When a 5-layer stack of BN in Ab Bc Ab Ba Cb stacking (site letters run upward through the stack, cations lowercase and anions uppercase) is calculated with rev-vdW-DF2 (remark: not checked against measurements), the difference in mean electrostatic potential at the atomic sites (layer 2 minus layer 1, counted from the bottom) is 157.0 mV, the difference in mean electrostatic potential at the atomic sites (layer 3 minus layer 2, counted from the bottom) is -130.9 mV, the difference in mean electrostatic potential at the atomic sites (layer 4 minus layer 3, counted from the bottom) is -8.2 mV and the difference in mean electrostatic potential at the atomic sites (layer 5 minus layer 4, counted from the bottom) is -161.0 mV. When zinc blende AlN with Sc on 12.5% of the cation sites (stress-free, one quasi-random Al42Sc6N48 cell) is calculated with r2SCAN+rVV10, the CN_eff(Al) is 4.0, the mean Al bond length is 1.899 Å, the CN_eff(Sc) is 4.0, the mean Sc bond length is 2.056 Å, the CN_eff(N) is 3.9 and the mean N bond length is 1.911 Å.